{"formula": "a-InGaZnO4", "case": "O atom (neighbours Zn at 1.96 Å (which has 4 O), In at 2.10 Å (6 O), In at 2.11 Å (6 O), Zn at 2.25 Å (5 O)), sample 8, generated by quenching, no defect introduced, smeared by 1 eV, energy axis anchored to the peak position measured for ZnO", "xc": "LAK with a full core hole on r2SCAN geometries", "remark": "not checked against measurements; a learned potential made the glass", "O K-edge σ_abs at peak 1 of 4 [Mb]": 0.98, "absolute height of the 2nd of 4 peaks in the oxygen K-edge absorption spectrum [Mb]": 0.68, "O K-edge XANES peak cross-section (peak 3 of 4) [Mb]": 0.62, "peak absorption cross section σ_peak at the oxygen K edge (4th peak out of 4) [Mb]": 0.44}
{"formula": "In-Ga-O in the amorphous phase (In:Ga at. ratio 1:1)", "case": "O atom (neighbours Ga at 1.95 Å (which has 3 O), In at 2.23 Å (6 O), In at 2.23 Å (6 O), In at 2.37 Å (6 O); 2.6 Å from the defect) at an O vacancy (charge 0; the missing O was bonded to 1 In and 2 Ga; nearest metals Ga at 1.7 Å, Ga at 1.7 Å, In at 2.5 Å, In at 2.9 Å and Ga at 3.2 Å), 1 eV broadening applied, energy calibrant: measured ZnO peak", "xc": "LAK with a full core hole on r2SCAN geometries", "remark": "not checked against measurements; a learned potential made the glass", "O K-edge σ_abs at peak 1 of 2 [Mb]": 1.29, "absolute height of the 2nd of 2 peaks in the oxygen K-edge absorption spectrum [Mb]": 0.70}
{"formula": "a-In–Ga–Zn–O with cation ratio In:Ga:Zn = 3:1:1", "case": "O atom (neighbours Ga at 1.83 Å (which has 4 O), Ga at 2.06 Å (5 O), In at 2.07 Å (5 O)), sample 3, generated by quenching, no defect introduced, smeared by 1 eV, energy axis anchored to the peak position measured for ZnO", "xc": "LAK with a full core hole on r2SCAN geometries", "remark": "not checked against measurements; a learned potential made the glass", "O K-edge σ_abs at peak 1 of 3 [Mb]": 0.78, "absolute height of the 2nd of 3 peaks in the oxygen K-edge absorption spectrum [Mb]": 0.86, "O K-edge XANES peak cross-section (peak 3 of 3) [Mb]": 0.36}
{"formula": "a-In–Ga–Zn–O with cation ratio In:Ga:Zn = 5:1:6", "case": "O atom (neighbours Zn at 1.97 Å (which has 4 O), Zn at 2.02 Å (4 O), In at 2.11 Å (5 O), Zn at 2.12 Å (5 O)), sample 1, generated by quenching, no defect introduced, smeared by 1 eV, energy axis anchored to the peak position measured for ZnO", "xc": "r2SCAN with half a core hole", "remark": "not checked against measurements; a learned potential made the glass", "O K-edge σ_abs at peak 1 of 3 [Mb]": 1.05, "absolute height of the 2nd of 3 peaks in the oxygen K-edge absorption spectrum [Mb]": 1.02, "O K-edge XANES peak cross-section (peak 3 of 3) [Mb]": 0.80}